Simulation summary

crystal; space group; system; method; remark; result
HgWO4; C2/c, No. 15; -; r²SCAN; -; gravimetric heat capacity at constant volume (298 K) 0.254 J/(g K)
MgAl2Se4; R-3m; -; r²SCAN+rVV10; -; "F_vib(50 K) 37 meV atom⁻¹; F_vib(100 K) 34 meV atom⁻¹; F_vib(200 K) 17 meV atom⁻¹; F_vib(298 K) -11 meV atom⁻¹; F_vib(600 K) -136 meV atom⁻¹; F_vib(1000 K) -361 meV atom⁻¹"
Rb2UO4; I4/mmm; at 300 K; r²SCAN; -; "median heat-carrier speed in the most thermally conductive direction 2.0 km/s; κ-weighted median phonon lifetime for transport along the most conductive direction 4.1 ps"
Cu2HgSiSe2S2; C2, No. 5; -; HSE06 + SOC; -; "ratio of electrical conductivity to relaxation time at 600 K without doping 3.4e-05 ×10¹⁸ per Ω m s; ratio of electrical conductivity to relaxation time at 900 K without doping 0.0035 ×10¹⁸ per Ω m s"
IOF3; P212121; holes; r²SCAN + SOC; -; "maximum power factor divided by relaxation time at 300 K 6.0 ×10¹⁰ W/(m K² s); maximum power factor divided by relaxation time at 600 K 14 ×10¹⁰ W/(m K² s); maximum power factor divided by relaxation time at 900 K 18 ×10¹⁰ W/(m K² s)"
brannerite-type ZnV2O6; C2/m; electrons; r²SCAN + SOC; -; "absolute Seebeck coefficient S(T = 300 K) at doping level N = 1e+18 cm⁻³ -781 uV/K; absolute Seebeck coefficient S(T = 300 K) at doping level N = 1e+19 cm⁻³ -583 uV/K; absolute Seebeck coefficient S(T = 300 K) at doping level N = 1e+20 cm⁻³ -385 uV/K; absolute Seebeck coefficient S(T = 300 K) at doping level N = 1e+21 cm⁻³ -194 uV/K"
ordered Hg0.5Cd0.5Se; Pmn2_1, No. 31; -; r²SCAN + SOC; The undoped crystal's own electrons and holes change the coefficient by 10 μV/K or more up to 10¹⁸ per cm³ at 300 K, up to 10¹⁹ at 600 K and up to 10²⁰ at 900 K, and the second set's often at heavier doping and lower temperature too. Those values, of which some even have their sign reversed, hang on the gap, and on giving electrons and holes the same relaxation time. r2SCAN usually makes a gap too narrow. HSE06 gives these bands a gap of 0.56 eV; "carrier concentration n = p in the undoped material at 300 K 1.3e+17 per cm³; carrier concentration n = p in the undoped material at 600 K 1.4e+18 per cm³; carrier concentration n = p in the undoped material at 900 K 4.5e+18 per cm³"
CaSeF6; R-3, No. 148; valence-band holes; r²SCAN + SOC; -; "absolute Seebeck coefficient S(T = 300 K) at doping level N = 1e+18 cm⁻³ 715 uV/K; absolute Seebeck coefficient S(T = 300 K) at doping level N = 1e+19 cm⁻³ 517 uV/K; absolute Seebeck coefficient S(T = 300 K) at doping level N = 1e+20 cm⁻³ 326 uV/K; absolute Seebeck coefficient S(T = 300 K) at doping level N = 1e+21 cm⁻³ 158 uV/K"